First-principles data

potassium indium oxide (KInO2) (R-3m) by SevenNet-l3i5 (machine-learned potential) (remark: without LO-TO splitting) -> top optical phonon 449 cm-1